DFT results

## gaseous MgCp(SiH3), name: (cyclopentadienyl)(silyl)magnesium
ωB97M-V//ωB97X-D3(BJ) results
positive-ion energy change on relaxing from the neutral's geometry: -0.71 eV

## gaseous MgCp(NEt2), name: (cyclopentadienyl)(diethylamido)magnesium
ωB97M-V//ωB97X-D3(BJ) results
positive-ion energy change on relaxing from the neutral's geometry: -0.23 eV